Formula	Space group	System	Functional	Remark	Result
4H-CSi	-	(V$_{C}$ + Si$_{C}$) complex, kk configuration on C sites, total magnetic moment 0 μ_B for q = +2 and 1 μ_B for q = +1	DD-r2SCAN	such values missed their lab check	emission bandwidth at 0 K for electron capture by a center of charge +2 0.37 eV; emission linewidth at 0 K for hole capture by the +1 charge state 0.37 eV
monoclinic HfO$_{2}$	-	(H$_{i}$ + W$_{Hf}$) complex, total magnetization (μB): 1 for q = +2, 2 for q = +1, metastable minimum for q = +1	HISS	the pair isn't bound at some charges; such values missed their lab check	emission bandwidth at 0 K for electron capture by a center of charge +2 0.59 eV
wurtzite GaN	-	(F$_{i}$ + V$_{Ga}$) complex, overall spin moment 1 μB when the defect charge is +1, 2 μB when it is 0	DD-r2SCAN	the spin is unsure; may be a broken-symmetry spin state; the same atoms are lower as another defect; such values missed their lab check	emission bandwidth at 0 K for electron capture by a center of charge +1 0.30 eV; emission linewidth at 0 K for hole capture by the 0 charge state 0.41 eV
cubic Y2O3	Ia-3	Co on Y's site, on the Y site with 6 O neighbours at a mean 2.28 Å, net spin 6 μB at charge +2 and 5 μB at charge +1, in a metastable form at charge +1	DD-r2SCAN	the same atoms are lower as another defect; the spin is unsure; a lower electronic state was found; such values missed their lab check	emission bandwidth at 0 K for electron capture by a center of charge +2 0.56 eV
sapphire (Al$_{2}$O$_{3}$)	-	Hg$_{Al}$, overall spin moment 1 μB when the defect charge is +2, 2 μB when it is +1	HISS	such values missed their lab check	emission bandwidth at 0 K for electron capture by a center of charge +2 0.74 eV
β-Ga$_{2}$O$_{3}$	C2/m	(V$_{O}$ + Zr$_{Ga}$) complex, on a 6-coordinated Ga (⟨Ga–O⟩ = 2.00 Å) and a 4-coordinated O (⟨O–Ga⟩ = 2.01 Å), M = 1 μB (q = +2) and 0 μB (q = +1), metastable structure at q = +2, +1	HSE06	one charge is never the lowest (negative U); the pair isn't bound at some charges; the host also self-traps holes; such values missed their lab check	emission linewidth at 0 K for hole capture by the +1 charge state 0.50 eV
c-Si	-	(Si$_{i}$ + Au$_{Si}$) complex, total magnetization (μB): 1 for q = 0, 0 for q = -1, metastable minimum for q = -1	HISS	it has rearranged away from the named sites; one charge is never the lowest (negative U); such values missed their lab check	emission linewidth at 0 K for hole capture by the -1 charge state 0.04 eV
A-type La$_{2}$O$_{3}$	-	C$_{La}$, overall spin moment 2 μB when the defect charge is -3, 1 μB when it is -4	DD-r2SCAN	the same atoms are lower as another defect; the host also self-traps holes; such values missed their lab check	emission linewidth at 0 K for hole capture by the -4 charge state 0.46 eV
cubic diamond (C)	-	W$_{C}$, overall spin moment 2 μB when the defect charge is 0, 1 μB when it is -1	HSE06	such values missed their lab check	emission bandwidth at 0 K for electron capture by a center of charge 0 0.11 eV; emission linewidth at 0 K for hole capture by the -1 charge state 0.11 eV
alpha-quartz SiO2	P3221	C on O's site next to F on O's site, net spin 0 μB at charge +3 and 1 μB at charge +2	HSE06	one charge is never the lowest (negative U); the pair isn't bound at some charges; an unsure charge correction; such values missed their lab check	emission bandwidth at 0 K for electron capture by a center of charge +3 0.77 eV